First-principles data

Hf4PdZn (Cmmm) by r²SCAN → lattice constant a 4.503 Å, lattice constant b 11.50 Å, lattice constant c 4.505 Å, density 12.61 g/cm³, mean distance to the nearest neighbour 2.903 Å